crystal & symmetry & method & result \\
\hline
Ca2NiRhGe2 & P-4m2 & r²SCAN & mean interband ε2 from 800 to 2500 nm 23 \\
Sc4NiRu2Zn & R-3m & r²SCAN & interband ε2 (3 eV) 14; interband ε2 (5 eV) 9.7 \\
Br$_{6}$HgNa$_{2}$Pb & #146 & r2SCAN+rVV10 & energy above hull 43 meV/atom; cohesive energy 2.66 eV/atom; density 5.05 g/cm³; formation energy with spin-orbit coupling -1.124 eV/atom \\
Al$_{3}$Mn$_{2}$V & #99 & r2SCAN+SOC & spin magnetisation 0.33 T \\
Pd$_{5}$RhSc$_{2}$ & #55 & r²SCAN & interband ε2 (3 eV) 14; interband ε2 (5 eV) 7.5 \\
GeRu$_{3}$Ti$_{2}$ & #65 & r²SCAN & mean interband ε2 from 800 to 2500 nm 16 \\
PRh$_{5}$Ti$_{2}$ & #55 & r²SCAN & absorption of a small sphere in water (400 to 700 nm) 6.4 μm²/μm³; absorption of a small sphere in water (700 to 1350 nm) 3.0 μm²/μm³ \\
MnPd4Cu2Te & R-3m & r²SCAN & volume 15.3 Å³/atom \\
ordered Rb$_{0.5}$K$_{0.5}$MnBr$_{3}$ & #15 & r2SCAN+U+rVV10 & distance to the next valence band of its spin 0.00 eV \\
B$_{2}$Ir$_{5}$MoSc$_{2}$ & #127 & r²SCAN & absorption of a small sphere in water (400 to 700 nm) 9.3 μm²/μm³; absorption of a small sphere in water (700 to 1350 nm) 3.8 μm²/μm³ \\
BiBr$_{6}$KMg & #149 & r2SCAN+rVV10 & theoretical least direct gap slope with log volume 0.99 eV; hydrostatic bulk modulus 15.8 GPa \\
AgY$_{3}$ & #71 & r²SCAN & resistivity times mean free path along worst axis 20.4 ×10⁻¹⁶ Ω m² \\